Calculated properties

Compound  Space group  Case  Theory  Cell volume per atom [Å³/atom]
CClO2Pb  C2/m  +1% biaxial strain in the (010) plane  DFT (PBEsol)  16.3
Au2MgO4Si  C2/m  -  MACE-MPA-0+D3(BJ) (machine-learned potential)  11.3
Pd3Zn  I4/mmm  -  HSE06 hybrid DFT  14.7
PbSe2  Pa-3  +2.4% biaxial strain in the (111) plane  GFN1-xTB (tight binding)  27.8
Bi2CdSe2Te2  C2  -  r2SCAN meta-GGA  32.1
CaS3SrZn  C2/c  -  MACE-MPA-0+D3(BJ) (machine-learned potential)  21.8
Au2GaHf2In  P-4m2  -  MACE-MPA-0 (machine-learned potential)  21.7
AlMo2  P-3m1  -  DFT-LDA  14.8
Pt3P2  P-4m2  -  DFT (PBEsol)  15.4
CoGaPtTi  I-4m2  at 4 GPa  rMS-RPBEl  13.3
BaO8P2Si  C2/m  at 1.5 GPa  r²SCAN+D4  12.1
K2SSbScTe3  Pm  -1.2% uniaxial strain along [001]  MACE-MPA-0 (machine-learned potential)  32.1
Ba2STe  P4/mmm  -  r2SCAN meta-GGA  38.9
Rh2Ta  Cmcm  -  optB88-vdW  15.3
Cu3Sc2Zr  P4/mmm  -  r2SCAN meta-GGA  17.1
Ag3Au  I4/mmm  -  HSE06 hybrid DFT  17.6